Computed values

crystal  space group  system  functional  remark  result
B4C  Cm  neutral C vacancy, site 2a at 0.57 0 0.92, C-rich  r²SCAN  -  energy of formation 2.9 eV
Ti3P-type La3Ge  P42/n  (001) surface, ending in La (out of LaGe) over Ge  r²SCAN  -  work function 2.9 eV
T2-MgAl2C2  P-3m1  Si on Al's site  DD-RSH-CAM  -  (+1/0) donor level above the valence band 2.62 eV; (+1/0) donor level below the conduction band 0.01 eV
Sr₂WO₅ (001) surface  C2/c  a half layer of O termination above Sr  r²SCAN  -  displacement of surface oxygen atoms away from the middle of the slab -0.01 angstrom
Bi4Cu4S9  Pnma  S vacancy, site 4c at 0.19 0.25 0.25  r2SCAN with HSE06 band edges  further charges may be stable  (0/−2) transition level above the valence band 1.08 eV; (0/−2) transition level below the conduction band 0.46 eV
argutite (GeO₂)  -  N_O–Si_Ge center  HSE06  N_O–Si_Ge(+4) has rearranged away from the named sites  (+4/0) transition level above the valence band 0.80 eV; (+4/0) transition level below the conduction band 2.94 eV
BaMn₂As₂ (103) surface  I4/mmm  Mn termination above As, from the bulk band edges  HSE06  -  ionization potential 4.0 eV
Cu₄Zr₇S₁₆  R3m  Va_S defect, 9b position, fractional coordinates 0.17, 0.83, 0.02, optimal growth conditions for forming the defect  r2SCAN with HSE06 band edges  further charges may be stable  E_form at the VBM (q = +2) -0.36 eV; E_form at the VBM (q = +1) 0.70 eV; E_form at the VBM (q = 0) 1.78 eV
YGe0.5Si0.5  Cmcm  random alloy  r²SCAN  -  formation enthalpy -0.9 eV/atom
monoclinic ZrO₂  P2₁/c  La_Zr–Va_O center  PBE0  -  (+2/+1) double donor level above the valence band 0.63 eV; (+1/0) donor level above the valence band 4.32 eV; (0/−1) acceptor level above the valence band 4.90 eV; (−1/−2) double acceptor level above the valence band 5.53 eV
K₂LiGaF₆  Fm-3m  Va_F defect  HSE06  -  (+1/0) donor level above the valence band 6.36 eV; (+1/0) donor level below the conduction band 2.67 eV; (0/−1) acceptor level above the valence band 6.62 eV; (0/−1) acceptor level below the conduction band 2.41 eV
SrSi₇P₁₀  P1  P_Si defect, 1a position with (x, y, z) = (0.67, 0.38, 0.17)  r2SCAN with HSE06 band edges  further charges may be stable  (+1/−1) transition level above the valence band 1.15 eV; (+1/−1) transition level below the conduction band 0.21 eV
BaSbF₆  C2/m  -  r²SCAN  -  ΔE_hull 193 meV atom⁻¹; E_coh 4.24 eV/atom; D_calc 3.15 g/cm^3; E_form (SOC) -2.997 eV/atom
Cr₂C (101) surface  Pnnm  Cr termination above C  r²SCAN  -  on-site magnetic moment μ of the outermost Cr atoms 2.48 Bohr magnetons
Gd₂BiO₂  I4/mmm  neutral Va_Gd defect, gadolinium-rich environment  r²SCAN  -  formation energy before relaxation 8.73 eV; variation of the total magnetic moment 7 Bohr magnetons
AlN  -  Asᵢ diffusion, wurtzite, -1 charge state  HSE06  this method missed its lab check  three-dimensional diffusion barrier 1.66 eV
NdAgPb (10-10) surface  P6₃mc  a half layer of Nd termination above AgPb  r²SCAN  -  work function 2.4 eV
Ag2BeGeS4  I-4  S on Ge's site  HSE06  -  (−1/−2) double acceptor level above the valence band 1.84 eV; (−1/−2) double acceptor level below the conduction band 0.82 eV
wurtzite ZnO  -  In_Zn–Va_O center  HSE06  shallow levels aren't counted  highest stable q 3 e; lowest stable net charge 1 e
Ba₃YB₉O₁₈  P6₃/m  Ba–Y exchange defect, charge: 0  r²SCAN  -  swap energy ΔE_swap for two nearby atoms 2.30 eV
2H-SnS₂  P-3m1  Va_Sn defect, at the allowed chemical potentials that minimize its formation energy  r2SCAN+rVV10 with HSE06 band edges  further charges may be stable  E_form at the VBM (q = -2) 6.53 eV; E_form at the VBM (q = -3) 9.35 eV; E_form at the VBM (q = -4) 11.74 eV
NiPdF6  R-3  (0001) surface, ending in half a plane of Ni over 3 F, from the bulk band edges  r2SCAN+U  -  electron affinity 8.3 eV
TeSe2  C2  (201) surface, ending in half a plane of Te over Se  r2SCAN+rVV10  -  average surface energy 0.31 J m-2; mean surface stress (fxx + fyy)/2 (tension positive) 0.1 N/m
yttrium aluminium monoclinic (Y₄Al₂O₉)  -  Oᵢ defect, at the allowed chemical potentials that minimize its formation energy  r2SCAN with HSE06 band edges  -  E_form at the VBM (q = +2) 0.53 eV; E_form at the VBM (q = +1) 0.55 eV; E_form at the VBM (q = 0) 1.66 eV; E_form at the VBM (q = -1) 4.46 eV; E_form at the VBM (q = -2) 6.75 eV